DFT results

compound & symmetry & system & theory & remark & result \\
\hline
AlBaCu2(10-10) slab & No. 166 & t_film = 7.4 Å & hybrid DFT (HSE06) & doubtful & mean density of states in a window of roughly ±0.2 eV centred on EF 0.404 states/eV per atom \\
Pd5Sn & Cmme & (110) surface, 9.1 Å film & DFT-PBEsol & - & mean density of states in a window of roughly ±0.2 eV centred on EF 0.828 states/eV per atom \\
LiFePb2O6 & - & (010) film, about 8 Å thick (on the ordered crystal's own axes) & DFT (LDA) & not the ground state & mean density of states in a window of roughly ±0.2 eV centred on EF 0.283 states/eV per atom; spin polarisation near the Fermi level 5.53 %; highest spin magnetic moment among all atomic sites 2.984 μB \\
Al4IrRh & - & (010) film, ~7 Å thick, indexed on the ordered crystal's axes, outermost Al replaced by Pt & DFT (LDA) & - & mean density of states in a window of roughly ±0.2 eV centred on EF 0.871 states/eV per atom \\
RhY3(100) slab & No. 62 & t_film = 3.5 Å & DFT (r2SCAN) & - & mean density of states in a window of roughly ±0.2 eV centred on EF 1.479 states/eV per atom \\
C2FeY2(001) slab & No. 12 & t_film = 11.3 Å & hybrid DFT (HSE06) & - & mean density of states in a window of roughly ±0.2 eV centred on EF 0.205 states/eV per atom; spin polarisation near the Fermi level -13.12 %; highest spin magnetic moment among all atomic sites 2.210 μB \\
pyrite-type O2Rh(110) slab & - & t_film = 5.1 Å & DFT-PBEsol & - & mean density of states in a window of roughly ±0.2 eV centred on EF 0.717 states/eV per atom \\
Ag4Mg2Sr(100) slab & No. 139 & t_film = 7.2 Å & hybrid DFT (HSE06) & doubtful & mean density of states in a window of roughly ±0.2 eV centred on EF 0.406 states/eV per atom \\
AgS2 & No. 69 & - & r2SCAN+D3(BJ) & - & mean density of states in a window of roughly ±0.2 eV centred on EF 0.142 states/eV per atom \\
CoCr2Te4 & - & (001) film, ~12 Å thick, indexed on the ordered crystal's axes, outermost Te replaced by Se & MVS & - & mean density of states in a window of roughly ±0.2 eV centred on EF 0.415 states/eV per atom; spin polarisation near the Fermi level 76.12 %; highest spin magnetic moment among all atomic sites 3.539 μB \\
Cs2NiRh2S4(110) slab & No. 69 & t_film = 5.1 Å & DFT (LDA) & - & mean density of states in a window of roughly ±0.2 eV centred on EF 0.830 states/eV per atom; spin polarisation near the Fermi level -3.81 %; highest spin magnetic moment among all atomic sites 0.353 μB \\
Cu2O5Y2(100) slab & No. 12 & t_film = 17.2 Å & DFT (r2SCAN) & - & mean density of states in a window of roughly ±0.2 eV centred on EF 0.289 states/eV per atom \\
CaCd2Cu9 & - & (100) film, ≈8-Å-thick layer & N12-SX & doubtful & mean density of states in a window of roughly ±0.2 eV centred on EF 0.235 states/eV per atom \\
GaMg4Sn & - & (101) film, approx. thickness: 11 Å, orientation: {111} (parent cubic basis) & DFT (r2SCAN) & doubtful & mean density of states in a window of roughly ±0.2 eV centred on EF 0.470 states/eV per atom \\
Ga3Pd(100) slab & No. 63 & t_film = 5.1 Å & optB88-vdW & doubtful & mean density of states in a window of roughly ±0.2 eV centred on EF 0.412 states/eV per atom \\
B2CRh2Y(100) slab & No. 139 & t_film = 5.6 Å & rev-vdW-DF2 & - & mean density of states in a window of roughly ±0.2 eV centred on EF 0.401 states/eV per atom \\
AsHf(110) slab & No. 63 & t_film = 10.0 Å & MS0 & - & mean density of states in a window of roughly ±0.2 eV centred on EF 0.493 states/eV per atom \\
MoV10(100) slab & No. 12 & t_film = 15.9 Å & r2SCAN+D3(BJ)-ATM & - & mean density of states in a window of roughly ±0.2 eV centred on EF 1.287 states/eV per atom \\
MgPd4Sn2Sr(11-20) slab & No. 166 & t_film = 6.8 Å & DFT (r2SCAN) & doubtful & mean density of states in a window of roughly ±0.2 eV centred on EF 0.419 states/eV per atom \\
Ca3Ga2Ge2(010) slab & No. 71 & t_film = 8.9 Å & hybrid DFT (HSE06) & - & mean density of states in a window of roughly ±0.2 eV centred on EF 0.381 states/eV per atom \\
HfInNiPt(110) slab & No. 216 & t_film = 9.0 Å & hybrid DFT (HSE06) & - & mean density of states in a window of roughly ±0.2 eV centred on EF 0.460 states/eV per atom \\
Nb4RuTa5 & No. 123 & - & DFT (r2SCAN) & - & mean density of states in a window of roughly ±0.2 eV centred on EF 1.028 states/eV per atom \\
YbAl3 & - & (311) film, about 8 Å thick, with In for the outermost Al & DFT (r2SCAN) & - & mean density of states in a window of roughly ±0.2 eV centred on EF 0.862 states/eV per atom \\
PdAuSn6Sb2 & C2 & (100) surface, 17.4 Å film & DFT (LDA) & - & mean density of states in a window of roughly ±0.2 eV centred on EF 0.406 states/eV per atom \\
HfNZr2 & No. 36 & - & DFT-PBEsol & - & mean density of states in a window of roughly ±0.2 eV centred on EF 0.665 states/eV per atom; G_VRH 74.92 GPa; aggregate Young's modulus Y (VRH) 191.1 GPa; ν (Hill average) 0.276; longitudinal acoustic velocity (polycrystalline average) 5.191 km s⁻¹; shear sound speed (polycrystalline) 2.890 km s⁻¹ \\
Au3Cu & No. 166 & - & r2SCAN+SOC & - & mean density of states in a window of roughly ±0.2 eV centred on EF 0.285 states/eV per atom; average Fermi velocity 11.92 10⁵ m/s \\
Al2NbRhRu2 & No. 99 & - & DFT (LDA) & - & mean density of states in a window of roughly ±0.2 eV centred on EF 0.496 states/eV per atom \\
V3C2 & R-3c & (0001) surface, 9.1 Å film & rev-vdW-DF2 & - & mean density of states in a window of roughly ±0.2 eV centred on EF 0.863 states/eV per atom \\
AlB7N4P4 & No. 8 & sheet, 1L nanosheet & r2SCAN+D4 & - & mean density of states in a window of roughly ±0.2 eV centred on EF 0.048 states/eV per atom \\
Pd2Zn3Al2 & C2/m & (100) surface, 8.7 Å film & BLYP & - & mean density of states in a window of roughly ±0.2 eV centred on EF 0.362 states/eV per atom \\
Ni3Pd(110) slab & No. 123 & t_film = 7.3 Å & DFT-PBEsol & - & mean density of states in a window of roughly ±0.2 eV centred on EF 1.740 states/eV per atom; spin polarisation near the Fermi level -77.56 %; highest spin magnetic moment among all atomic sites 0.770 μB \\
Nb5Ta8(100) slab & No. 2 & t_film = 10.5 Å & DFT (r2SCAN) & - & mean density of states in a window of roughly ±0.2 eV centred on EF 1.121 states/eV per atom \\